Calculated properties

We ran AM05 on Mn3NiN (P-4m2) and found that its total magnetic moment per atom is 0.00 Bohr magnetons per atom.

We ran PBEsol on Ga (#166) and found that its N(E) within ~0.4 eV of EF is 0.279 states/eV per atom.

We ran SevenNet-l3i5 (machine-learned potential) on AlCu2Ni (#123) and found that its GH is 47.25 GPa, its polycrystalline Young's modulus (Hill) is 128.4 GPa, its elastic constant C11 is 179.2 GPa, its elastic constant C12 is 145.3 GPa, its elastic constant C13 is 128.3 GPa and its elastic constant C33 is 202.6 GPa.

We ran PBEsol on HfPt2S6 (#12) and found that its calculated lowest direct bandgap is 1.181 eV.

We ran PBEsol on Cs4Na2PAs (P-6m2) and found that its calculated lowest direct bandgap is 0.525 eV.

We ran PBEsol on AsHf2 (#139) and found that its formation enthalpy is -0.60 eV atom⁻¹.

We ran PBEsol on CdO16W4Zn3 (#3) (-1% biaxial strain in the (100) plane) and found that its lowest q = 0 optical phonon frequency ν_opt (minus sign if imaginary) is 69.96 cm^-1, its direction-averaged optical dielectric constant is 5.359 and its n_avg (long-wavelength limit, mean over directions) is 2.315.

We ran HISS on AlCoIrZr (#216) (+2.4% biaxial strain in the (001) plane) and found that its lowest q = 0 optical phonon frequency ν_opt (minus sign if imaginary) is 150.8 cm^-1.

We ran r²SCAN+D3(BJ) on Nb2O12Sc5 (#12) (-1.5% biaxial strain in the (100) plane) and found that its V/N is 11.3 A^3/atom.

When GeIrSi (#31) is calculated with r²SCAN, the density ρ is 9.911 g/cm3, the average nearest-neighbor distance is 2.416 Å, the a is 2.862 Å, the b-axis lattice constant is 5.937 Å, the lattice parameter c is 5.776 Å and the mean Ge–neighbor distance (6 nearest neighbors) is 2.639 Å.

When C4Ca3Co (#12) (+1% biaxial strain in the (100) plane) is calculated with PBEsol, the lowest q = 0 optical phonon frequency ν_opt (minus sign if imaginary) is 74.26 cm^-1.

We ran PBEsol on AlPS4 (#82) (+0.5% biaxial strain in the (001) plane) (remark: without LO-TO splitting) and found that its top zone-centre optical mode is 543 cm^-1.

We ran PBEsol+SOC on MgMoRuIr (F-43m) (on the lattice of MgTaRuIr) and found that its N(E) within ~0.2 eV of EF is 1.275 states/eV per atom and its highest spin moment of any atom is 0.000 μB.

We ran PBEsol on Al4As4In3P3 (#160) (remark: doubtful) and found that its static k value is 12.9.

Experimentally, MgO6V2 (C2/m) has a formation enthalpy of -2208.3 kJ/mol (298 K). When MgO6V2 (#12) is calculated with AM05, the formation enthalpy is -2.57 eV atom⁻¹.

Experimentally, CdO (phase not stated) has a band gap of 0.84 eV (indirect). When CdO (#216) is calculated with HSE06, the calculated band gap Eg is 1.00 eV.